First-principles data

- tetragonal Cu₅Co in P4/mmm, #123, [001] axis strained uniaxially by +1.5%: r2SCAN total magnetic moment per atom 0.31 μB per atom
- tetragonal Bi₂Hg₂RbCs in P4mm, #99: HSE06 calculated energy band gap 0.00 eV
- rhombohedral GaCuPdBa in R3m, #160, (0001) biaxial strain, ε = -3%: r2SCAN minimum optical phonon frequency ω_min at the Γ point (imaginary modes negative) 53.04 cm^-1
- monoclinic NiCoIr₂ in C2/m, #12: N12 calculated energy band gap 0.00 eV